crystal  space group  case  theory  average DOS within approximately ±0.4 eV of the Fermi level [states/eV per atom]
Sr5Cu3  Fmmm  neutral vacancy on the Sr sublattice (V(Sr)) (4-fold site), 32 atoms/cell  HSE  0.581